added Co atom in a-AlN, charge 0, mean over cells' lowest sites
functional: DFT (r2SCAN)
remark: a learned potential made the glass
Co Bader charge: -0.30 e
net spin moment: 1 μ_B